Calculated properties

| compound | functional | volume change on adding the dopant [Å³] | residual energy after dopant removal [eV] | absolute residual volume change after dopant removal [Å³] |
|---|---|---|---|---|
| substitutional Sb on Ge site 3 of plane 5, with 2 Ge and 2 Si nearest neighbors, in sample 22 of an amorphous Ti0.50(Si,Ge)0.50 contact to Si0.5Ge0.5 | DFT (r2SCAN) | 7.23 | 0.00029 | 0.14 |